{"compound": "clean Si(001)-2×1 at an in-plane strain of +3.0%", "system": "reaction Ge2H6(g) → GeH3* + GeH3* (dissociative adsorption; the two halves go to facing atoms of two dimer rows) at whichever two nearby dimer atoms give the lowest path (bare Si and bare Si), slab model with a 2.51 nm² lateral cell", "method": "transition-state theory on rev-vdW-DF2//r²SCAN+rVV10", "remark": "r2SCAN+rVV10 missed its lab check on barriers; the path was followed in a higher electronic state", "log10 of the reaction rate per free site in s⁻¹ from the gas at 1 Torr and 400 °C": 2.0, "log10 of the reaction rate per free site in s⁻¹ from the gas at 1 Torr and 600 °C": 2.0, "log10 of the reaction rate per free site in s⁻¹ from the gas at 1 Torr and 800 °C": 2.0, "log10 of the reaction rate per free site in s⁻¹ from the gas at 1 Torr and 1000 °C": 2.1, "log10 of the rate coefficient in s⁻¹ for crossing the barrier out of the adsorbed state at 400 °C": 8.4, "log10 of the rate coefficient in s⁻¹ for crossing the barrier out of the adsorbed state at 600 °C": 9.4}